Q: What does r²SCAN give for K3CeF8 (Pm-3m)?
A: The reflectance at 450 nm is 4 %, the reflectance at 550 nm is 3 %, the reflectance at 633 nm is 6 % and the reflectance at 650 nm is 5 %.